Simulation summary

cubic rhodium in Fm-3m, Ta randomly substituted for Rh, 2.9 defects per 100 lattice sites / DFT-PBEsol / d_min(Ta–Ta): 2.91 Å / shortest Ta–Rh distance: 2.57 Å / d_min(Rh–Rh): 2.61 Å